First-principles data

1. ordered Mg₁.₅Zn₀.₅InPN₄ (P1): DFT-r2SCAN formation energy from the elements -0.76 eV/atom
2. ZrMoSi2C4 (P3m1), P3m1 order with 30% unlike pairs: r²SCAN+D3(BJ)-ATM formation energy from the elements 0.06 eV/atom